Simulation summary

an N vacancy with added O near the interface of Si3N4 on the polar faces of GaN, 1.2 Å into the amorphous Si3N4 from interface 1, the Ga face, (0001), of GaN against Si3N4 by HISS (remark: one site in one model; not checked against measurements) => reaction energy ΔE of passivation by atom exchange with O₂ molecules, for a Fermi level in the middle of the GaN band gap (ΔE < 0 if exothermic) -6.54 eV, passivation reaction energy (negative if exothermic) from H2O, releasing H2 (Fermi level at mid-gap of GaN) -3.78 eV